Computed values

Within r2SCAN, Au4 Sn4 Sr3 (Immm) is found to have a Sr 4d partial density of states at the Fermi level per eV per Sr atom of 0.32, an Au 5d partial density of states at the Fermi level per eV per Au atom of 0.091, a Sn 5s partial density of states at the Fermi level per eV per Sn atom of 0.057 and a Sn 5p partial density of states at the Fermi level per eV per Sn atom of 0.55.